With r²SCAN, we obtain for tetragonal MgTi₃C₂N₂ (I4/mmm) a total magnetic moment per atom of 0.00 Bohr magnetons per atom.
With HSE, we obtain for orthorhombic MgCdTa₄O₁₂ (Cmmm) a total magnetic moment per atom of 0.00 Bohr magnetons per atom.
Calculations on Ag2FeSnSe4 (Pmn21) with r²SCAN+rVV10 yield a total magnetic moment per atom of 0.00 Bohr magnetons per atom.
Calculations on monoclinic SrV₄O₈ (C2/m) with r²SCAN+U (remark: the magnetic order is undecided) yield a total magnetic moment per atom of 0.46 Bohr magnetons per atom.